Simulation summary

| crystal | case | theory | remark | shortest distance from the molecule's C to an inhibitor's H [Å] | height of the precursor's Ru above the undisturbed layer's top heavy atom [Å] | net Bader charge of the adsorbed molecule [e] |
|---|---|---|---|---|---|---|
| amorphous SiO2 with 4.1 OH per nm² | bis(ethylcyclopentadienyl)ruthenium adsorbed on a full inhibitor layer of phenol (bound by phenol + OH* → C6H5O* + H2O; 4.1 per nm²), less one molecule per cell,, 1.45 nm² cell | r2SCAN+rVV10 | one patch of a glass that a learned potential made; the slab has a lower form | 2.50 | 0.1 | 0.02 |
| (110)-oriented W with a (2×1) superstructure of O in threefold hollows (one O per two surface W atoms) | bis(ethylcyclopentadienyl)ruthenium adsorbed on a full inhibitor layer of butanethiol (bound by BuSH → C4H9S* + ½ H2; 5.3 per nm²), 1.70 nm² surface unit cell | r2SCAN+rVV10 | - | 2.71 | 2.5 | 0.02 |
| Ru(0001) (clean surface) | tricarbonyl(trimethylenemethane)ruthenium adsorbed on a full inhibitor layer of butylsilane (bound by SiH3(nBu) → SiC4H10* + H2; 6.3 per nm²), less one molecule per cell,, 1.57 nm² surface unit cell | r2SCAN+rVV10 | the reference layer relaxed to a lower form | 2.68 | 2.9 | -0.01 |
| Pt(111) (clean surface) | tricarbonyl(trimethylenemethane)ruthenium adsorbed on a full inhibitor layer of pyridine (bound by pyridine → C5H4N* + ½ H2; 4.2 per nm²), 1.67 nm² surface unit cell | r2SCAN+rVV10 | - | 2.57 | 3.3 | -0.01 |